Computed values

Q: What does r2SCAN give for the V_O (q = 0) defect in AgOsO3 in F-43m, #216 (O-rich)?
A: The defect formation energy is 3.27 eV.